DFT results

| Formula | Symmetry | System | Theory | Remark | Result |
|---|---|---|---|---|---|
| ordered ZnTe0.25Se0.75 | R3m | Cl interstitial | r²SCAN+rVV10 | - | lattice volume expansion due to a single chlorine interstitial 25.5 Å3; M_tot(host cell + one Cl atom) − M_tot(host cell) 1 μB |
| Ni7PtSi8 | P-1 | interstitial Cl | r²SCAN | - | lattice volume expansion due to a single chlorine interstitial 24.3 Å3 |
| ordered Cd0.25Zn0.75Te | P-43m | Cl interstitial | r²SCAN+rVV10 | - | lattice volume expansion due to a single chlorine interstitial 27.2 Å3; M_tot(host cell + one Cl atom) − M_tot(host cell) 1 μB |
| Ga2Ti3N | P4132 | Cl interstitial | r²SCAN | with one N atom pushed out of its site | lattice volume expansion due to a single chlorine interstitial 25.6 Å3 |
| HgSb2 | P-3m1 | Cl interstitial | r²SCAN+rVV10 | with one Hg atom pushed out of its site | lattice volume expansion due to a single chlorine interstitial 71.1 Å3 |
| C49 TiSi2 | - | Cl interstitial | r²SCAN | - | lattice volume expansion due to a single chlorine interstitial 31.9 Å3; M_tot(host cell + one Cl atom) − M_tot(host cell) 0.00 μB |
| Sc4Bi3Te | Cmmm | interstitial Cl | r²SCAN+rVV10 | - | lattice volume expansion due to a single chlorine interstitial 30.3 Å3; M_tot(host cell + one Cl atom) − M_tot(host cell) 0.00 μB |
| Hf3BN2 | Immm | Cl interstitial | r²SCAN | with one N atom pushed out of its site | lattice volume expansion due to a single chlorine interstitial 18.4 Å3 |
| Nb3Al2C | P4132 | interstitial Cl | r²SCAN | - | lattice volume expansion due to a single chlorine interstitial 20.9 Å3; M_tot(host cell + one Cl atom) − M_tot(host cell) 0.00 μB |
| ordered Cd0.5Zn0.5Te | P-4m2 | Cl interstitial | r²SCAN+rVV10 | - | lattice volume expansion due to a single chlorine interstitial 25.0 Å3; M_tot(host cell + one Cl atom) − M_tot(host cell) 1 μB |